ωB97X-D3(BJ) run on gaseous Cu(OiPr)⁺, doublet, cation of: isopropoxocopper finished: zero-point vibrational energy = 2.620 eV
LAK on r2SCAN geometries run on amorphous indium gallium zinc oxide with an atomic ratio of In:Ga:Zn = 3:2:1, In atom (neighbours O at 2.03, 2.07, 2.11 and 2.17 Å; nearest metal Ga at 3.24 Å; 4.17 Å from the defect) at an O vacancy (charge +1; the missing O was bonded to 1 In, 2 Ga and 1 Zn; nearest metals In at 2.0 Å, Ga at 2.0 Å, Zn at 2.5 Å, Ga at 2.5 Å and Ga at 3.5 Å) (remark: not checked against measurements; a learned potential made the glass; the isotropic part lacks core polarization; this form is never the stable one in HSE06) finished: isotropic hyperfine constant A_iso of ¹¹⁵In = -45.0 MHz, smallest-magnitude principal value of the ¹¹⁵In hyperfine tensor = -43.0 MHz, middle eigenvalue of the In-115 hyperfine matrix (ordered by magnitude) = -45.5 MHz, ¹¹⁵In HFCC (largest-magnitude principal component) = -46.5 MHz
RPBE//r2SCAN+rVV10 run on initially bare anatase TiO2(101), after adsorbing 3.4 HF per nm², reaction HF(g) → HF(surface, split or whole), 1.16 nm² cell (remark: not checked against measurements; a rebuilt layer, which a real surface needn't reach) finished: average reaction energy from zero to this coverage = -0.78 eV, coverage-averaged reaction energy, 2.6 nm⁻² → this coverage = -0.89 eV
HISS run on an O vacancy near the interface of amorphous Al2O3 on amorphous SiO2, 3.1 Å into the amorphous SiO2 from interface 1, at a site bonded to 2 Si (remark: one site in one model; shallow levels aren't counted; includes a wider rearrangement of the stack) finished: energetically favored charge state with the Fermi level at the top of the valence band of amorphous Al2O3 = 2 e, charge state of lowest formation energy at the conduction band minimum of amorphous Al2O3 = 0.00 e